Relaxed structures from a DFT study of Si on Al's site at the As core of the 90° Shockley partial in AlAs (F-43m)

They can include metastable forms and reference structures, such as a clean host or a free molecule. Learned potentials proposed many of the starting structures, and made any amorphous part.

The defect in the dipole's cell (Al287As288Si, charge -3), relaxed in r2SCAN:
576
Lattice="19.6482 -19.728 0.0167 22.0094 19.728 -0.0284 0 0 16.0645" pbc="T T T"
Al 22.72 -16.019 0.016
As 22.625 -13.557 0.011
Al 17.98 -12.764 0.011
As 10.985 -10.293 0.017
As 17.97 -10.294 0.011
As 24.898 -10.24 0.004
Al 20.296 -9.46 0.011
As 20.349 -6.996 0.014
As 27.237 -6.986 0.004
Al 15.722 -6.164 0.005
Al 22.673 -6.155 0.012
Al 29.55 -6.196 0.009
Al 8.618 -6.128 0.017
As 29.616 -3.754 0.007
As 36.318 -3.831 0.039
As 8.528 -3.669 0.022
As 15.86 -3.705 0.004
As 22.807 -3.697 0.018
Al 31.926 -2.986 0.011
Al 3.827 -2.858 0.011
Al 18.224 -2.881 0.015
Al 25.137 -2.853 0.017
As 18.585 -0.437 0.011
As 25.428 -0.4 0.027
Al 1.113 0.419 0.013
Al 7.938 0.41 0.043
Al 20.911 0.413 0.017
Al 27.768 0.426 0.033
As 21.185 2.869 0.01
As 28.149 2.88 0.019
Al 23.517 3.707 0.018
Al 30.535 3.667 0.027
Al 16.682 3.752 0.005
As 30.609 6.147 0.007
As 16.752 6.192 0.002
As 23.629 6.171 0.005
Al 32.965 6.932 -0.001
Al 19.048 7 -0.001
Al 25.96 6.992 0.012
As 12.151 9.441 -0.016
As 19.07 9.45 -0.006
As 25.998 9.459 -0.001
Al 14.467 10.201 -0.008
Al 21.369 10.283 -0.008
Al 28.326 10.283 0.002
As 14.457 12.629 -0.008
As 21.334 12.74 -0.015
As 28.305 12.75 -0.01
Al 16.739 13.464 -0.001
Al 23.638 13.57 -0.014
As 23.532 16.027 -0.022
Al 18.89 16.817 -0.017
As 3.454 -0.411 0.077
Si 35.946 0.306 0.066
Al 13.971 0.615 0.263
Al 11.648 0.612 1.371
As 12.266 -3.584 1.865
As 10.958 2.938 1.928
As 16.97 -16.849 2.024
Al 19.28 -16.02 2.024
As 19.168 -13.561 2.02
As 26.063 -13.51 1.995
Al 14.465 -12.792 2.02
Al 21.479 -12.733 2.019
As 14.476 -10.3 2.013
As 21.457 -10.272 2.018
As 28.342 -10.252 1.999
Al 16.811 -9.463 2.021
Al 30.655 -9.478 2.009
Al 9.829 -9.414 2.028
Al 23.766 -9.43 2.018
As 16.864 -6.99 2.027
As 23.811 -6.975 2.018
As 30.655 -7.046 2.015
As 9.848 -6.915 2.022
Al 32.968 -6.293 2.013
Al 19.206 -6.166 2.025
Al 12.199 -6.073 1.955
Al 26.127 -6.146 2.015
As 32.956 -3.885 2.023
As 5.044 -3.663 2.028
As 19.346 -3.704 2.034
As 26.245 -3.692 2.018
Al 21.693 -2.861 2.032
Al 28.572 -2.878 2.022
Al 35.178 -2.928 2.011
Al 14.71 -2.827 1.994
As 34.798 -0.489 1.966
As 22.006 -0.41 2.046
As 28.895 -0.43 2.009
Al 31.27 0.345 1.981
Al 17.542 0.398 2.045
Al 39.358 0.432 2.012
As 31.75 2.79 1.999
As 4.222 2.879 2.005
As 17.759 2.859 2.012
As 24.665 2.885 2.03
Al 34.182 3.502 2.004
Al 20.062 3.698 2.02
Al 6.483 3.769 1.969
Al 13.226 3.8 1.975
As 34.152 6.03 1.982
As 13.289 6.236 2.004
As 20.174 6.159 2.008
As 27.122 6.165 2.023
Al 8.712 7.036 1.961
Al 15.602 6.986 2.008
Al 22.484 6.998 2.012
Al 29.471 6.967 2.035
As 15.617 9.425 2.008
As 22.524 9.462 2.003
As 29.509 9.457 2.011
Al 17.915 10.242 2.008
Al 24.839 10.296 2.004
As 17.89 12.687 2.011
As 24.818 12.761 1.997
Al 20.168 13.55 1.993
Al 27.137 13.601 2
As 20.067 16.009 1.988
Al 22.346 16.849 1.985
As 22.026 19.304 1.983
Al 7.368 -2.786 2.063
As 15.265 -0.429 2.072
Al 4.654 0.432 2.061
Al 24.36 0.428 2.058
Al 27.032 3.689 2.052
As 7.035 -0.336 2.185
As 11.789 -0.389 3.684
Al 11.208 -2.764 3.934
As 32.181 -0.644 3.929
Al 35.963 0.384 3.917
As 20.438 -16.848 4.035
Al 22.738 -16.016 4.036
As 15.681 -13.567 4.027
As 22.631 -13.557 4.028
Al 18.003 -12.741 4.03
Al 24.929 -12.72 4.021
As 10.994 -10.299 4.024
As 17.987 -10.278 4.026
As 24.901 -10.266 4.022
Al 13.316 -9.421 4.013
Al 20.31 -9.45 4.027
Al 27.206 -9.446 4.013
As 20.364 -6.989 4.027
As 27.224 -7.004 4.022
As 13.343 -6.925 3.996
Al 29.533 -6.215 4.024
Al 15.704 -6.135 4.033
Al 22.685 -6.145 4.027
Al 8.691 -6.009 4.032
As 29.566 -3.789 4.042
As 36.312 -3.761 4.018
As 15.808 -3.666 4.046
As 22.83 -3.69 4.03
As 8.723 -3.49 4.042
Al 31.859 -3.011 4.018
Al 3.808 -2.864 4.027
Al 18.195 -2.863 4.038
Al 25.164 -2.845 4.039
As 3.461 -0.412 4.024
As 25.528 -0.403 4.041
As 38.304 -0.423 4.013
Al 1.137 0.426 4.013
Al 14.086 0.388 4.046
As 28.218 2.835 4.045
As 35.473 2.83 4.003
As 14.313 2.863 3.97
As 21.19 2.873 4.028
As 7.555 3.024 4.006
Al 16.614 3.678 4.01
Al 23.521 3.715 4.031
Al 37.783 3.697 4.002
Al 9.857 3.798 3.956
As 16.719 6.135 4.012
As 30.648 6.081 4.033
As 9.853 6.244 3.963
As 23.637 6.182 4.019
Al 32.988 6.923 3.996
Al 12.153 7.034 4.006
Al 19.024 6.964 4.015
Al 25.967 7.014 4.019
As 19.061 9.417 4.01
As 12.153 9.469 4.009
As 26.019 9.488 4.01
Al 14.469 10.23 4.014
Al 21.358 10.27 4.009
Al 28.352 10.33 4.009
As 14.457 12.661 4.016
As 21.329 12.729 4.002
As 28.365 12.818 4.003
Al 16.732 13.519 4.007
Al 23.63 13.564 4.003
As 23.519 16.021 3.997
Al 18.915 16.846 3.998
As 18.556 -0.419 4.101
Al 20.893 0.417 4.064
Al 27.937 0.354 4.138
Al 30.631 3.57 4.054
Al 8.047 0.625 4.279
Al 10.366 0.611 5.391
As 34.971 -0.442 5.938
As 10.971 2.947 5.943
As 16.959 -16.851 6.049
Al 19.272 -16.025 6.049
As 19.169 -13.561 6.041
As 26.06 -13.511 6.045
Al 14.497 -12.746 6.035
Al 21.48 -12.735 6.039
As 14.49 -10.268 6.021
As 21.457 -10.273 6.036
As 28.345 -10.255 6.02
Al 16.825 -9.451 6.033
Al 30.655 -9.465 6.034
Al 9.83 -9.415 6.028
Al 23.766 -9.43 6.029
As 16.877 -6.986 6.029
As 23.81 -6.976 6.035
As 30.657 -7.031 6.037
As 9.847 -6.917 6.035
Al 32.965 -6.263 6.04
Al 19.216 -6.165 6.034
Al 12.195 -6.072 6.025
Al 26.126 -6.146 6.033
As 32.945 -3.838 6.043
As 5.02 -3.691 6.028
As 19.357 -3.708 6.032
As 26.25 -3.699 6.045
As 12.254 -3.581 6.028
Al 21.703 -2.865 6.036
Al 35.171 -2.903 6.007
Al 7.332 -2.804 6.035
Al 28.556 -2.807 6.045
As 22.044 -0.418 6.041
Al 24.381 0.424 6.03
Al 39.393 0.426 6.026
As 4.208 2.883 6.039
As 17.731 2.856 6.025
As 24.673 2.886 6.029
Al 34.256 3.643 6.022
Al 13.259 3.735 5.986
Al 20.046 3.688 6.028
Al 27.038 3.699 6.023
Al 6.48 3.767 6.04
As 34.185 6.128 6.012
As 13.284 6.188 6.002
As 20.166 6.151 6.024
As 27.123 6.173 6.02
Al 8.713 7.029 5.984
Al 15.592 6.97 6.016
Al 22.477 6.993 6.022
Al 29.473 6.975 6.013
As 15.615 9.412 6.015
As 22.518 9.455 6.017
As 29.509 9.462 6.011
Al 17.913 10.239 6.012
Al 24.834 10.287 6.015
As 17.892 12.685 6
As 24.808 12.748 6.01
Al 20.172 13.55 6.011
Al 27.125 13.581 6.005
As 20.076 16.007 6.003
Al 22.354 16.856 6.011
As 22.081 19.318 6.018
Al 14.668 -2.803 6.073
As 29.16 -0.457 6.08
As 6.755 -0.404 6.111
Al 32.584 0.332 6.087
Al 4.48 0.421 6.077
Al 17.366 0.409 6.091
As 31.924 2.76 6.054
As 14.979 -0.354 6.197
As 10.224 -0.404 7.688
Al 10.845 -2.787 7.942
Al 27.847 0.37 7.938
Al 36.033 0.418 7.906
As 15.674 -13.566 8.05
Al 24.915 -12.688 8.04
As 10.985 -10.277 8.044
As 17.981 -10.276 8.047
As 24.899 -10.24 8.04
Al 20.305 -9.45 8.046
Al 13.322 -9.446 8.034
Al 27.211 -9.432 8.029
As 13.372 -6.967 8.013
As 20.355 -6.989 8.048
As 27.239 -6.986 8.04
Al 15.724 -6.159 8.04
Al 22.679 -6.151 8.045
Al 29.551 -6.19 8.048
Al 8.619 -6.129 8.048
As 36.326 -3.807 7.981
As 15.86 -3.701 8.037
Al 18.224 -2.878 8.044
Al 25.143 -2.848 8.04
As 18.584 -0.435 8.037
As 25.468 -0.402 8.045
As 38.328 -0.436 8.04
Al 20.909 0.414 8.033
As 28.187 2.846 8.017
As 35.461 2.842 8.043
As 7.623 2.887 8.019
As 21.184 2.87 8.035
As 14.394 3.014 8.02
Al 30.588 3.601 8.004
Al 23.517 3.708 8.029
Al 37.781 3.693 8.042
Al 9.876 3.78 7.959
Al 16.68 3.752 8.034
As 30.632 6.104 8.009
As 9.849 6.225 7.988
As 16.75 6.193 8.029
As 23.629 6.173 8.03
Al 12.155 7.004 8.011
Al 19.047 7 8.031
Al 25.959 6.996 8.025
Al 32.968 6.953 8.01
As 12.151 9.444 8.019
As 19.07 9.45 8.026
As 25.998 9.462 8.024
Al 14.467 10.21 8.022
Al 21.369 10.283 8.025
Al 28.327 10.286 8.019
As 14.456 12.642 8.023
As 21.336 12.738 8.022
As 28.304 12.753 8.018
Al 16.741 13.483 8.003
Al 23.638 13.572 8.022
As 23.534 16.028 8.021
Al 18.917 16.83 8.012
As 20.42 -16.854 8.068
Al 22.717 -16.02 8.062
As 22.626 -13.557 8.052
Al 17.997 -12.742 8.052
As 8.527 -3.669 8.055
As 22.813 -3.694 8.051
As 29.605 -3.748 8.051
Al 31.926 -3.044 8.105
Al 3.828 -2.857 8.052
As 3.463 -0.41 8.129
Al 1.126 0.419 8.096
Al 7.933 0.41 8.079
Al 13.97 0.614 8.294
As 32.468 -0.644 8.409
Al 11.647 0.61 9.403
As 34.713 -0.639 9.652
As 12.265 -3.584 9.898
As 26.063 -13.512 10.031
As 28.338 -10.256 10.035
Al 30.651 -9.489 10.046
Al 12.198 -6.072 9.99
Al 26.126 -6.144 10.049
Al 35.181 -3.049 9.985
Al 14.709 -2.826 10.027
As 28.832 -0.415 10.04
Al 24.338 0.433 10.041
As 4.226 2.876 10.045
As 10.96 2.936 9.959
As 17.76 2.86 10.041
As 24.658 2.888 10.039
Al 34.11 3.574 10.02
Al 20.064 3.699 10.047
Al 27.024 3.696 10.019
Al 6.485 3.768 10.005
Al 13.227 3.798 10.007
As 34.122 6.078 10.019
As 13.29 6.233 10.035
As 20.174 6.159 10.04
As 27.12 6.17 10.031
Al 8.711 7.033 9.996
Al 15.603 6.981 10.036
Al 22.485 6.998 10.039
Al 29.469 6.972 10.02
As 15.618 9.419 10.033
As 22.523 9.461 10.035
As 29.508 9.46 10.025
Al 17.912 10.25 10.034
Al 24.84 10.294 10.033
As 17.882 12.697 10.027
As 24.818 12.758 10.032
Al 20.165 13.55 10.028
Al 27.137 13.598 10.032
As 20.06 15.998 10.027
Al 22.336 16.85 10.026
As 21.993 19.299 10.05
As 16.939 -16.897 10.074
Al 19.245 -16.04 10.077
As 19.153 -13.577 10.061
Al 14.452 -12.794 10.056
Al 21.467 -12.741 10.058
As 14.471 -10.302 10.051
As 21.452 -10.279 10.053
Al 16.806 -9.466 10.056
Al 9.829 -9.416 10.061
Al 23.762 -9.433 10.053
As 30.646 -7.057 10.053
As 16.861 -6.993 10.062
As 23.811 -6.977 10.053
As 9.848 -6.916 10.056
Al 32.965 -6.347 10.07
Al 19.202 -6.169 10.057
As 32.954 -3.942 10.099
As 5.044 -3.666 10.066
As 19.34 -3.706 10.066
As 26.242 -3.69 10.053
Al 21.686 -2.863 10.057
Al 28.565 -2.87 10.062
Al 7.368 -2.789 10.099
As 15.267 -0.428 10.103
As 21.991 -0.41 10.064
Al 4.655 0.429 10.111
Al 17.544 0.399 10.073
Al 39.279 0.358 10.14
As 31.69 2.814 10.057
As 7.036 -0.339 10.223
Al 31.151 0.386 10.164
As 11.794 -0.39 11.717
Al 27.212 -9.431 12.047
As 13.341 -6.93 12.032
As 36.316 -3.772 12.038
Al 11.209 -2.764 11.967
As 37.95 -0.457 12.007
Al 34.636 0.299 12.009
As 35.257 2.715 12.025
As 14.316 2.862 12.002
As 7.56 3.02 12.038
Al 37.671 3.55 12.029
Al 16.619 3.676 12.041
Al 9.86 3.794 11.989
As 16.722 6.134 12.042
As 30.609 6.148 12.05
As 9.853 6.239 11.996
As 23.639 6.181 12.047
Al 32.968 6.924 12.047
Al 12.153 7.024 12.039
Al 19.025 6.967 12.046
Al 25.97 7.01 12.041
As 19.057 9.424 12.04
As 12.152 9.456 12.041
As 26.02 9.483 12.039
Al 14.474 10.196 12.048
Al 21.358 10.269 12.043
Al 28.352 10.325 12.034
As 21.323 12.728 12.039
As 28.366 12.813 12.033
Al 16.727 13.509 12.032
Al 23.626 13.56 12.038
As 23.512 16.016 12.035
Al 18.906 16.904 12.017
As 20.44 -16.861 12.068
Al 22.735 -16.018 12.069
As 15.608 -13.675 12.058
As 22.63 -13.558 12.062
Al 17.944 -12.8 12.061
Al 24.929 -12.716 12.054
As 10.987 -10.3 12.068
As 17.958 -10.323 12.059
As 24.906 -10.258 12.056
Al 20.285 -9.475 12.059
Al 13.31 -9.428 12.052
As 20.349 -7.01 12.059
As 27.242 -6.981 12.056
Al 22.671 -6.158 12.058
Al 29.557 -6.185 12.06
Al 15.7 -6.139 12.067
Al 8.692 -6.013 12.066
As 15.805 -3.67 12.079
As 22.811 -3.699 12.061
As 29.632 -3.733 12.07
As 8.725 -3.494 12.076
Al 3.801 -2.87 12.065
Al 18.191 -2.865 12.07
Al 25.139 -2.853 12.059
Al 31.943 -2.95 12.082
As 32.234 -0.498 12.122
As 3.447 -0.418 12.069
As 18.555 -0.42 12.131
As 25.431 -0.4 12.06
Al 1.112 0.406 12.063
Al 14.091 0.388 12.079
Al 20.89 0.417 12.09
Al 27.767 0.435 12.059
As 21.192 2.872 12.057
As 28.144 2.884 12.056
Al 23.522 3.715 12.051
Al 30.528 3.672 12.066
As 14.467 12.617 12.055
Al 8.054 0.622 12.312
Al 10.372 0.61 13.423
Al 39.23 0.357 13.913
As 16.934 -16.902 14.047
As 10.975 2.945 13.976
Al 13.262 3.733 14.019
As 13.286 6.184 14.035
Al 8.713 7.027 14.014
As 22.52 9.451 14.05
As 29.502 9.477 14.05
Al 17.911 10.243 14.046
Al 24.837 10.28 14.049
As 17.882 12.691 14.039
As 24.808 12.741 14.042
Al 20.161 13.557 14.044
Al 27.127 13.574 14.038
As 20.049 16.014 14.03
Al 22.331 16.856 14.039
As 21.98 19.308 14.041
Al 19.247 -16.047 14.06
As 19.147 -13.583 14.066
As 26.06 -13.511 14.075
Al 14.446 -12.814 14.062
Al 21.463 -12.746 14.067
As 14.467 -10.319 14.052
As 21.448 -10.283 14.067
As 28.342 -10.257 14.051
Al 16.803 -9.481 14.063
Al 30.652 -9.476 14.063
Al 9.828 -9.416 14.07
Al 23.758 -9.434 14.059
As 16.866 -7.01 14.059
As 23.805 -6.978 14.065
As 30.654 -7.043 14.067
As 9.846 -6.918 14.071
Al 32.967 -6.303 14.064
Al 19.204 -6.178 14.065
Al 12.195 -6.073 14.058
Al 26.121 -6.147 14.063
As 32.97 -3.888 14.072
As 5.022 -3.698 14.059
As 19.347 -3.718 14.065
As 26.234 -3.691 14.069
As 12.256 -3.582 14.061
Al 35.219 -3.015 14.099
Al 21.691 -2.871 14.069
Al 28.553 -2.868 14.074
Al 7.332 -2.807 14.067
Al 14.669 -2.803 14.106
As 6.761 -0.407 14.141
As 22.021 -0.422 14.079
As 28.834 -0.416 14.08
Al 31.192 0.344 14.116
Al 4.488 0.419 14.104
Al 17.371 0.409 14.126
Al 24.344 0.437 14.075
As 31.67 2.8 14.083
As 4.215 2.881 14.066
As 17.735 2.856 14.059
As 24.651 2.891 14.067
Al 34.093 3.51 14.05
Al 20.052 3.687 14.061
Al 27.003 3.715 14.071
Al 6.484 3.767 14.07
As 34.126 6.031 14.067
As 20.168 6.151 14.056
As 27.112 6.184 14.059
Al 15.596 6.96 14.051
Al 22.482 6.988 14.056
Al 29.455 6.998 14.059
As 15.62 9.399 14.053
As 14.983 -0.354 14.231
As 34.825 -0.605 14.319
As 10.228 -0.405 15.72
As 13.371 -6.975 16.043
Al 10.846 -2.787 15.974
As 32.319 -0.577 16.037
As 38.243 -0.411 16.05
As 35.472 2.707 16.041
Al 37.786 3.647 16.037
Al 9.877 3.78 15.99
As 9.848 6.224 16.018
Al 12.155 7.002 16.043
As 20.422 -16.854 16.075
As 15.652 -13.608 16.072
Al 24.915 -12.688 16.068
Al 13.318 -9.456 16.062
Al 27.21 -9.433 16.059
As 7.624 2.887 16.05
As 14.396 3.014 16.054
